Task: estimate the vdW-DF-C09 result for KSnH in P21/m (remark: without LO-TO splitting).
Answer: top zone-centre optical mode 1413 cm^-1

Task: estimate the optB88-vdW result for CdI2-type tin(IV) selenide (+1.12% shear deformation between [11-20] and [0001]).
Answer: min. optical phonon freq. at Γ (imag. as negative) 116.5 cm^-1